Ni2In2SnSb in P-4m2 / MACE-MPA-0 (machine-learned potential) / bulk modulus 71 GPa
IrPt2Pd in P4/mmm, No. 123 / DFT-HSE06 / bulk modulus 264 GPa
HfZrSnSe5Te in Cm, No. 8 / rVV10 / bulk modulus 30 GPa
La3Zn2Ge in P4/mmm, No. 123 / DFT-PBEsol / bulk modulus 55 GPa
WZrGe2 in P-6m2, No. 187 / DFT-PBEsol / bulk modulus 158 GPa
ZrNbMn2 in P4/mmm, No. 123 / DFT-PBEsol / bulk modulus 196 GPa
ZrIrAgAl in F-43m / HSE12s / bulk modulus 172 GPa
MgH2CdO2Cl2 in P3m1 / DFT-PBEsol / bulk modulus 42 GPa
TaSi2C3 in P3m1, No. 156 / DFT-r2SCAN / bulk modulus 216 GPa
Fe2GaB2 in Cmmm, No. 65 / MACE-MPA-0 (machine-learned potential) / bulk modulus 180 GPa
Y2ScGaN4 in Pmmm, No. 47 / MACE-MPA-0+D3(BJ) (machine-learned potential) / bulk modulus 177 GPa
CdAlB4 in Immm, No. 71 / DFT-PBEsol / bulk modulus 175 GPa
Ta3NbCN3 in Pm / PET-OMAD-S (machine-learned potential) / bulk modulus 302 GPa
Pb3SnSe3Te in R3m, No. 160 / GFN1-xTB (tight binding) / bulk modulus 98 GPa
HfTi3Ga2N2 in P3m1, No. 156 / SevenNet-0 (machine-learned potential) / bulk modulus 153 GPa
ScZrNi2 in Fm-3m, No. 225 / SevenNet-l3i5 (machine-learned potential) / bulk modulus 120 GPa